DFT results

We ran GGA-PBE on Ca₂LiMg(110) in Fm3̄m (film thickness 5.6 Å) and found that its calculated E_gap is 0.00 eV.
When Al₄GaP₅(100) in Imm2 (film thickness 7.8 Å) is calculated with r²SCAN+rVV10, the calculated E_gap is 1.72 eV.
When GeHfO₈SnZr in Pm is calculated with GGA-PBEsol, the calculated E_gap is 2.04 eV.
When Al₂Ga₃P₅(010) in Cm (film thickness 3.8 Å) is calculated with GGA-PBE, the calculated E_gap is 2.00 eV.